With DFT (r2SCAN), we obtain for W2Ru3Ni [P1] a volume per atom of 14 A^3/atom. Calculations on Sc2Ti2Sn2N [I4/mmm] with DFT (LDA) (remark: doubtful: it includes the strain energy of another functional's geometry) yield a formation enthalpy of -1.1 eV atom⁻¹. With PET-OMAD-S (machine-learned potential), we obtain for HfZr5GaBi2 [Amm2] a compression modulus of 101 GPa. With PET-OMat-S (machine-learned potential), we obtain for Ti2Co6B [Fm-3m] a longitudinal wave velocity of the polycrystalline aggregate of 6.585 km/s, a transverse elastic wave velocity in the polycrystal of 3.580 km/s and a ΘD (elastic) of 535.6 K.